hexagonal magnesium nickel telluride (MgNi2Te3) in P6322, -1.6% biaxial strain parallel to (0001) | r2SCAN | (0001) out-of-plane strain: 2.210 %
TaMo2 in Fd-3m | PBEsol | N(E) within ~0.2 eV of EF: 1.061 states/eV per atom
orthorhombic MnSn6 intermetallic in Cmcm | r2SCAN+rVV10 (remark: doubtful: it includes the strain energy of another functional's geometry) | E_f: 0.17 eV atom⁻¹
orthorhombic Fr3RbAg4 intermetallic in Pmmm | r2SCAN | atomic volume: 43.8 A^3/atom
trigonal AuPbBi intermetallic in P3m1, -1% biaxial strain parallel to (0001) | HSE06 | N(E) within ~0.2 eV of EF: 0.378 states/eV per atom | mean magnitude of the group velocity on the Fermi surface: 10.34 10⁵ m/s
CoCuO4 in I41md, at 4 GPa | MS0 (remark: doubtful: the run may have ended in a false, metastable or unconverged electronic or spin state) | largest single-site spin moment (m_max): 0.675 Bohr magnetons
monoclinic titanium zirconium molybdenum telluride (Ti2ZrMoTe8) in P2/m | mBEEF (remark: doubtful: it includes the strain energy of another functional's geometry) | E_f: -0.60 eV atom⁻¹
orthorhombic indium tantalum oxide (InTaO4) in Cmcm | PET-OMat-S (machine-learned potential) | shear modulus (VRH average): 36.06 GPa | E_Hill: 92.08 GPa | Poisson's ratio (Voigt–Reuss–Hill average): 0.277 | aggregate compressional wave velocity VP: 4.263 km/s | polycrystalline transverse sound velocity: 2.369 km/s | Debye temperature (elastic): 315.1 K
hexagonal rubidium cesium scandium sulfide (RbCsSc2S4) in P-6m2 | PBEsol | E_f: -1.78 eV atom⁻¹
monoclinic P4SO6 in P21/c, external pressure of 2 GPa | r2SCAN+rVV10 | calculated bandgap: 3.19 eV
tetragonal Cs2NaLaBr2Cl4 in P4/mmm, P4/mmm atomic arrangement with 33% mixed pairs | LDA | atomic volume: 34.1 A^3/atom
CoNi2Pd2Cu3 in P4mm | PBEsol+SOC | calculated bandgap: 0.00 eV
trigonal Zr2TiSe3Te3 in P3m1, external pressure of 4.5 GPa | HSE06+D3(BJ) | N(E) within ~0.2 eV of EF: 0.175 states/eV per atom
tetragonal MnRu4Pb3 intermetallic in I4/mmm, +0.8% biaxial strain parallel to (001) | r2SCAN | atomic volume: 17.1 A^3/atom
orthorhombic Cs2GeClBr3 in Immm, -1% biaxial strain parallel to (001) | SCAN | directional harmonic mean hole mass ⟨1/mh*⟩⁻¹: 0.188 m₀
monoclinic YBiO2Te in P21/m, in the LaBiO2Te lattice | HSE06 | calculated bandgap: 1.95 eV
monoclinic Co3NiAl2 intermetallic in Cm, -1.6% biaxial strain parallel to (100) | HSE06 | N(E) within ~0.2 eV of EF: 0.263 states/eV per atom | spin polarisation in the vicinity of the Fermi level: -11.18 % | largest single-site spin moment (m_max): 1.790 Bohr magnetons
orthorhombic V2CoIn intermetallic in Immm | r2SCAN | N(E) within ~0.2 eV of EF: 1.017 states/eV per atom | mean magnitude of the group velocity on the Fermi surface: 2.312 10⁵ m/s
monoclinic hafnium vanadium tin sulfide (HfV2SnS8) in P2/m, in the TiV2SnS8 lattice | LDA | magnetic moment: 0.14 μB/atom
tetragonal RuCuAl3 intermetallic in I4mm, [110], [001] shear strain component = +2.25% | r2SCAN | N(E) within ~0.2 eV of EF: 0.229 states/eV per atom | E(ε) − E(0): 2.442 meV atom⁻¹ | tangential stress: 2.566 GPa
orthorhombic Ta6V2Pd intermetallic in Immm, [010] axis strained uniaxially by +1% | HSE06 | atomic volume: 16.7 A^3/atom
tetragonal NiRh3Co4 intermetallic in P4mm, [110] axis strained uniaxially by -2.25% | MACE-MPA-0 (machine-learned potential) | atomic volume: 12.3 A^3/atom
triclinic Zn5CdB2P2O14 in P1 | TASK | calculated smallest valence-to-conduction band gap at the same k-point: 5.022 eV
HfTaO4 in P4/nmm, at 15 GPa | revTPSS | calculated bandgap: 0.00 eV